Calculated properties

1. gaseous PH2(OH), name: hydroxyphosphine: r2SCAN-D4//ωB97X-D3(BJ) (remark: not checked against measurements) first vertical ionization energy 9.77 eV, IP_ad 8.97 eV
2. gaseous WO(NH2)2, name: diamidooxotungsten: B2GP-PLYP-D3(BJ)//ωB97X-D3(BJ) (remark: not checked against measurements) first vertical ionization energy 7.05 eV, IP_ad 7.04 eV, EA_ad 0.50 eV, vertical detachment energy (VDE) of the anion 1.24 eV
3. gaseous SiHEt, name: ethylhydridosilicon: ωB97M-V//ωB97X-D3(BJ) (remark: not checked against measurements) first vertical ionization energy 8.47 eV, IP_ad 8.06 eV, vertical detachment energy (VDE) of the anion 0.72 eV
4. gaseous MnOF2, name: difluorooxomanganese: ωB97M-V//ωB97X-D3(BJ) (remark: not checked against measurements; spin-contaminated) first vertical ionization energy 11.75 eV, IP_ad 11.54 eV, vertical detachment energy (VDE) of the anion 3.91 eV
5. gaseous BaMe2, name: dimethylbarium: r2SCAN-D4//ωB97X-D3(BJ) (remark: not checked against measurements) first vertical ionization energy 6.47 eV, IP_ad 6.09 eV, EA_v 0.50 eV, EA_ad 0.56 eV, vertical detachment energy (VDE) of the anion 0.57 eV
6. gaseous Mg(vinyl)2, name: divinylmagnesium: ωB97M-V//ωB97X-D3(BJ) (remark: not checked against measurements) first vertical ionization energy 8.95 eV, IP_ad 8.44 eV, EA_ad 0.16 eV, vertical detachment energy (VDE) of the anion 0.70 eV
7. gaseous MgH(tBu), name: (tert-butyl)hydridomagnesium: B2GP-PLYP-D3(BJ)//ωB97X-D3(BJ) (remark: not checked against measurements) first vertical ionization energy 7.87 eV, IP_ad 7.21 eV, EA_ad 0.22 eV, vertical detachment energy (VDE) of the anion 0.69 eV
8. gaseous CaBr2, name: calcium dibromide: ωB97M-V//ωB97X-D3(BJ) (remark: not checked against measurements) first vertical ionization energy 10.12 eV, IP_ad 9.16 eV, EA_v 0.82 eV, EA_ad 1.02 eV, vertical detachment energy (VDE) of the anion 1.25 eV
9. gaseous RuH(PF3), name: hydrido(trifluorophosphine)ruthenium: r2SCAN-D4//ωB97X-D3(BJ) (remark: not checked against measurements) first vertical ionization energy 8.11 eV, IP_ad 7.85 eV, EA_v 0.95 eV
10. gaseous Si5H12, name: neopentasilane: B2GP-PLYP-D3(BJ)//ωB97X-D3(BJ) first vertical ionization energy 9.71 eV, IP_ad 8.79 eV
11. gaseous RuF2(CO), name: carbonyldifluororuthenium: ωB97M-V//ωB97X-D3(BJ) (remark: not checked against measurements) first vertical ionization energy 9.93 eV, IP_ad 9.31 eV, EA_v 2.49 eV, EA_ad 2.68 eV, vertical detachment energy (VDE) of the anion 2.95 eV
12. gaseous In(OMe)2, name: dimethoxoindium: ωB97M-V//ωB97X-D3(BJ) (remark: not checked against measurements) first vertical ionization energy 8.31 eV, IP_ad 7.43 eV, EA_v 2.01 eV, EA_ad 2.58 eV, vertical detachment energy (VDE) of the anion 2.96 eV
13. gaseous SiOI2, name: diiodooxosilicon: PBE0-D3(BJ)//ωB97X-D3(BJ) first vertical ionization energy 9.85 eV, IP_ad 9.71 eV
14. gaseous ReO3(NH2), name: amidotrioxorhenium: CCSD(T)//ωB97X-D3(BJ) (remark: not checked against measurements) first vertical ionization energy 11.06 eV, IP_ad 10.76 eV, EA_v 0.65 eV, EA_ad 1.37 eV, vertical detachment energy (VDE) of the anion 1.82 eV
15. gaseous GeF3, name: trifluorogermyl radical: r2SCAN-D4//ωB97X-D3(BJ) (remark: not checked against measurements) first vertical ionization energy 11.45 eV, IP_ad 10.20 eV, EA_v 2.80 eV, EA_ad 3.61 eV, vertical detachment energy (VDE) of the anion 4.19 eV
16. gaseous SiH(OMe)3, name: trimethoxysilane: CCSD(T)//ωB97X-D3(BJ) (remark: not checked against measurements) first vertical ionization energy 10.80 eV, IP_ad 9.94 eV
17. gaseous ZrCl2(OiPr), name: dichloro(isopropoxo)zirconium: B2GP-PLYP-D3(BJ)//ωB97X-D3(BJ) (remark: not checked against measurements) first vertical ionization energy 7.18 eV, IP_ad 6.93 eV, EA_v 0.83 eV, EA_ad 0.90 eV, vertical detachment energy (VDE) of the anion 0.96 eV
18. gaseous Al(OAc)2, name: bis(acetato)aluminium: CCSD(T)//ωB97X-D3(BJ) (remark: not checked against measurements) first vertical ionization energy 7.05 eV, IP_ad 5.45 eV, EA_v 0.36 eV, adiabatic electron affinity (rearranged anion) 1.25 eV, vertical detachment energy of the rearranged anion 2.96 eV
19. gaseous GaCl(NMe2)2, name: chlorobis(dimethylamido)gallium: ωB97M-V//ωB97X-D3(BJ) first vertical ionization energy 8.13 eV
20. gaseous InCl3(OMe2), name: trichloro(dimethyl ether)indium: r2SCAN-D4//ωB97X-D3(BJ) (remark: not checked against measurements) first vertical ionization energy 10.23 eV, IP_ad 9.88 eV, EA_v 0.28 eV, EA_ad 1.64 eV, vertical detachment energy (VDE) of the anion 2.74 eV
21. gaseous CrOF4, name: tetrafluorooxochromium: ωB97M-V//ωB97X-D3(BJ) (remark: not checked against measurements; the double hybrid and the other functionals disagree; probably too low, as the hole spreads too widely) first vertical ionization energy 14.41 eV
22. gaseous HNO, name: nitroxyl: CCSD(T)//ωB97X-D3(BJ) (remark: not checked against measurements) first vertical ionization energy 10.44 eV, IP_ad 10.15 eV, EA_ad 0.30 eV, vertical detachment energy (VDE) of the anion 0.55 eV
23. gaseous Te(OH)(OiPr), name: hydroxo(isopropoxo)tellurium: r2SCAN-D4//ωB97X-D3(BJ) (remark: not checked against measurements) first vertical ionization energy 8.07 eV, IP_ad 7.72 eV, EA_ad 1.27 eV, vertical detachment energy (VDE) of the anion 2.55 eV
24. gaseous OsMe4, name: tetramethylosmium: CCSD(T)//ωB97X-D3(BJ) (remark: not checked against measurements) first vertical ionization energy 7.32 eV, IP_ad 7.24 eV, EA_ad 0.33 eV, vertical detachment energy (VDE) of the anion 1.37 eV
25. gaseous MoH6, name: molybdenum hexahydride: B2GP-PLYP-D3(BJ)//ωB97X-D3(BJ) (remark: not checked against measurements) first vertical ionization energy 10.74 eV, adiabatic ionization energy (rearranged cation) 7.55 eV, EA_v 0.71 eV, EA_ad 1.41 eV, vertical detachment energy (VDE) of the anion 2.55 eV
26. gaseous TaO(OH), name: hydroxooxotantalum: ωB97M-V//ωB97X-D3(BJ) (remark: not checked against measurements; spin-contaminated) first vertical ionization energy 7.77 eV, IP_ad 7.65 eV, EA_v 0.96 eV, EA_ad 1.20 eV, vertical detachment energy (VDE) of the anion 1.47 eV
27. gaseous NbH5, name: niobium pentahydride: r2SCAN-D4//ωB97X-D3(BJ) (remark: not checked against measurements) first vertical ionization energy 10.90 eV, adiabatic ionization energy (rearranged cation) 7.87 eV, EA_v 1.41 eV, EA_ad 1.70 eV, vertical detachment energy (VDE) of the anion 1.90 eV
28. gaseous MoBr(CO)2, name: bromodicarbonylmolybdenum: r2SCAN-D4//ωB97X-D3(BJ) (remark: not checked against measurements; a ground state's spin is unsure) first vertical ionization energy 8.41 eV, IP_ad 7.82 eV, EA_v 2.18 eV, EA_ad 2.59 eV
29. gaseous InMe2(OMe), name: methoxodimethylindium: ωB97M-V//ωB97X-D3(BJ) (remark: not checked against measurements) first vertical ionization energy 9.10 eV, IP_ad 8.23 eV, EA_ad 0.49 eV, vertical detachment energy (VDE) of the anion 1.35 eV
30. gaseous InCpCl2, name: dichloro(cyclopentadienyl)indium: ωB97M-V//ωB97X-D3(BJ) (remark: not checked against measurements) first vertical ionization energy 9.09 eV, adiabatic ionization energy (rearranged cation) 8.42 eV, EA_v 0.45 eV, adiabatic electron affinity (rearranged anion) 1.97 eV, vertical detachment energy of the rearranged anion 3.33 eV
31. gaseous RhMe(CO), name: carbonyl(methyl)rhodium: PBE0-D3(BJ)//ωB97X-D3(BJ) (remark: not checked against measurements) first vertical ionization energy 7.84 eV, IP_ad 7.77 eV, EA_v 0.42 eV, EA_ad 1.32 eV, vertical detachment energy (VDE) of the anion 2.01 eV
32. gaseous W(CO)2(NH3), name: amminedicarbonyltungsten: r2SCAN-D4//ωB97X-D3(BJ) (remark: not checked against measurements) first vertical ionization energy 6.72 eV, IP_ad 6.55 eV, EA_v 0.90 eV, EA_ad 0.90 eV, vertical detachment energy (VDE) of the anion 1.20 eV